According to HISS+SOC, the (010) orthorhombic BeGeN₂ surface (Pna2₁) (14.8 Å thick) has an ionization energy of 7.32 eV.

According to HSE06, the (101̄0) hexagonal ZrPdSi surface (P6̄2m) (11.4 Å thick) has a N(E) within ~0.2 eV of EF of 0.394 states/eV per atom.